r²SCAN run on Al adatom on Al/Mo-terminated A15 Mo3Al(100), ideal cut, lowest-energy termination (remark: not checked against measurements; may include the magnetism of the slab's underside; uses lower magnetic states in which it wasn't relaxed; this ideal face wouldn't be stable in equilibrium) finished: Vineyard attempt frequency (along the slower of two perpendicular surface axes) = 34 THz, magnitude of the saddle's imaginary frequency (along the slower of two perpendicular surface axes) = 1.9 THz
PBE0-D3(BJ)/SMD//B3LYP-D4 run on the aqueous cleavage of the W-O bond of WO2(OH)-OWO2OH (a cluster model of WO3) by HF with H3O⁺, 3 further explicit waters, etchant at 1 mol/L, its parts already together, a path on which the metal first binds the new group (remark: this method missed its lab check; includes the metal's uptake of water; the metal may hold too few waters; forms with a further bridge, which can be much lower, were left out) finished: ΔG of the reactant complex vs. separated reactants (25 °C) = 4.6 kJ mol⁻¹, Gibbs free energy of the first transition state (W-F bond formation and H transfer) relative to the separated reactants at 25 °C = 23.9 kJ mol⁻¹, ΔG(INT1) at 25 °C relative to separated reactants (scissile bond intact, incoming non-water ligand coordinated to the metal) = -27.2 kJ mol⁻¹, relative free energy of the second transition structure (H transfer) at 25 °C, with the sum of the isolated reactants set to zero = -12.4 kJ mol⁻¹, Gibbs free energy of the second intermediate (bond intact, new non-water ligand on the metal) relative to the separated reactants at 25 °C = -10.7 kJ mol⁻¹, Gibbs free energy of TS3 (W-O bond cleavage) relative to the separated reactants at 25 °C = 19.7 kJ mol⁻¹
optB88-vdW//PBE0-D3(BJ) run on gas-phase reaction CH3CH2CHCH2 → CH2CHCH2 + CH3 finished: molar reaction enthalpy at 298 K = 293.2 kJ mol⁻¹
DD-r2SCAN run on α-gallium(III) nitride, substitutional antimony on the gallium site, in its lowest form at each charge (remark: not checked against measurements) finished: Ω_rel for q = +2 with EF at the valence-band maximum = 7.4 Å^3, relaxation volume of the defect with charge +2, electron chemical potential at the CBM = 19.4 Å^3, strain derivative of the defect formation energy, dE_f/dε, for biaxial tension in the (001) plane, q = +2, EF at the VBM = -211 meV/%, formation energy change per unit tensile strain under [100] uniaxial stress, q = +2, EF at the valence band maximum = -71 meV/%
r²SCAN run on K substituting for Ru in amorphous Ru50Ta50, mean over sites (remark: a learned potential made the glass) finished: Bader charge on the K atom = 0.46 e, atoms-in-molecules (AIM) volume of K = 12.9 Å^3, local moment on the K atom = 0.0 μ_B, nearest-neighbour distance from K = 2.65 angstrom
HSE06 on r2SCAN geometries run on amorphous In-Ga-Zn oxide (In:Ga:Zn = 3:1:1), O atom (bonded to 3 In at 2.03 to 2.15 Å), defect-free, quenched sample 4 (remark: such values missed their lab check; a learned potential made the glass) finished: ¹⁷O quadrupole coupling C_Q (eQV_zz/h) = 5.63 MHz
CCSD(T)//ωB97X-D3(BJ) run on gas-phase dissociative electron attachment e⁻ + AlMe(iBu) → AlMe + iBu⁻ (remark: not checked against measurements) finished: thermodynamic threshold (T = 0 K) = 1.56 eV
HSE06 + a hydrogenic model with r2SCAN's band mass run on anatase TiO2 in I41/amd, Sb on Ti's site (remark: the host's gap is unsure; this method missed its lab check) finished: donor level (+/0) above Ev = 3.68 eV, donor level (+/0) below Ec = 0.00 eV